{"compound": "Hg3Zn3S5Se", "space_group": "P3m1", "system": "cell parameters taken from Cd3Zn3S5Se", "method": "PBE0", "calculated smallest direct gap [eV]": 2.065}
{"compound": "Cu2AlSi2", "space_group": "P-3m1", "method": "HSE06", "calculated band gap [eV]": 0.00}
{"compound": "SnZn4Se5", "space_group": "I-4", "method": "HSE06", "density [g/cm³]": 5.018, "mean distance to the nearest neighbour [Å]": 2.519, "lattice constant a [Å]": 9.278, "lattice constant c [Å]": 5.960, "mean distance from the Zn site to its 4 nearest neighbours [Å]": 2.486}
{"compound": "Ti4PtLi", "space_group": "P4/mmm", "method": "r2SCAN", "density [g/cm³]": 6.502, "mean distance to the nearest neighbour [Å]": 2.773, "lattice constant a [Å]": 3.057, "lattice constant c [Å]": 10.76, "mean distance from the Li site to its 12 nearest neighbours [Å]": 2.979}
{"compound": "Tl2MgGeS4", "space_group": "I-42m", "method": "PBEsol", "hole mass (harmonic mean over directions) [m_e]": 0.587, "shear modulus (Hill average) [GPa]": 12.93, "Young's modulus (Hill average) [GPa]": 34.41, "elastic constant C11 [GPa]": 53.99, "elastic constant C12 [GPa]": 18.13}
{"compound": "LaNiCuGa", "space_group": "R3m", "method": "PBEsol", "elastic constant C13 [GPa]": 56.60, "elastic constant C33 [GPa]": 114.4, "elastic constant C44 [GPa]": 24.32, "Drude plasma energy (mean over directions) [eV]": 4.556, "Drude plasma energy (in the basal plane) [eV]": 5.149, "Drude plasma energy (along c) [eV]": 3.041}
{"compound": "TaRuPt4", "space_group": "F-43m", "system": "cell parameters taken from TaRuNi4", "method": "HSE06", "density of states within about 0.2 eV of the Fermi level [states/eV per atom]": 0.505}
{"compound": "V2W", "space_group": "P-3m1", "method": "TM", "volume [Å³/atom]": 14.2}